{"formula": "silicon diiodide", "sg": "R-3", "xc": "r2SCAN+D4", "atomic volume [Å3/atom]": 42.5}
{"formula": "GaIrZn", "sg": "Pmmm", "xc": "r2SCAN", "atomic volume [Å3/atom]": 17.0}